DFT results

HgZnSe2 in I-42d by OFR2 → volume 25.4 Å³ per atom
YScN2 in Pmm2, neutral Sc vacancy (site 2 of 4), 32-atom cell by LDA (remark: doubtful) → net spin moment of the cell 0.002 μB, largest spin moment on one atom 0.000 μB